Calculated properties

Compound; Symmetry; Theory; Heat of formation [eV/atom]
cubic Mg₄Rh₇As₆; Im3̄m, #229; DFT-PBE; -0.64